Compound, System, Functional, Remark, Length of the Ti–F bond in the adsorbed state [Å]
TiF₄ on Si-terminated C54 TiSi₂(111) with 17.6 preadsorbed H atoms per nm², surface cell area 1.36 nm², rev-vdW-DF2, the surface itself rearranges; the layer has a lower arrangement that the search missed; the search may have missed a lower arrangement of the layer; may include a further rebuilding of the surface, 1.76